{"compound": "orthorhombic Cd1 Mg3 P3 Rb1", "space_group": "Pmm2", "method": "PET-OMat-S (machine-learned potential)", "formation energy per atom [eV atom⁻¹]": -0.55}
{"compound": "orthorhombic Ag1 Au1", "space_group": "Pmma", "method": "RPA@r2SCAN", "formation energy per atom [eV atom⁻¹]": -0.05, "observed": "Ag0.5Au0.5 (alloy, Fm-3m): formation enthalpy -0.95 kcal/mol (solid solution)"}
{"compound": "rhombohedral Ag1 F6 Na2 Tl1", "space_group": "R3", "method": "HSE", "formation energy per atom [eV atom⁻¹]": -2.14}
{"compound": "HfMgTi2As2", "space_group": "I4mm", "method": "revTPSS", "remark": "doubtful: it includes the strain energy of another functional's geometry", "formation energy per atom [eV atom⁻¹]": -0.73}
{"compound": "Ga7As4Sb3", "space_group": "R3", "method": "LDA", "formation energy per atom [eV atom⁻¹]": -0.23}
{"compound": "monoclinic Au1 Co3 Ni4", "space_group": "Cm", "method": "HSE", "remark": "doubtful: it includes the strain energy of another functional's geometry", "formation energy per atom [eV atom⁻¹]": 0.01}
{"compound": "rhombohedral C2 Ga1 Hf4 In1", "space_group": "R-3m", "method": "GGA-PBEsol", "formation energy per atom [eV atom⁻¹]": -0.77}
{"compound": "tetragonal Ge2 Pb1 Se1 Te2", "space_group": "I4/mmm", "method": "PET-OMat-S (machine-learned potential)", "formation energy per atom [eV atom⁻¹]": -0.21}
{"compound": "monoclinic C4 Mo1 W2 Zr1", "space_group": "P2/m", "method": "HSE", "formation energy per atom [eV atom⁻¹]": -0.11}
{"compound": "trigonal Cl6 K2 Li1 Ti1", "space_group": "P-3m1", "method": "HSE", "formation energy per atom [eV atom⁻¹]": -2.01}
{"compound": "tetragonal Ga2 W1 Zn1", "space_group": "I-4m2", "method": "BEEF-vdW", "formation energy per atom [eV atom⁻¹]": 0.10}
{"compound": "Ag5Al2", "space_group": "I4/mmm", "method": "HSE", "formation energy per atom [eV atom⁻¹]": -0.05}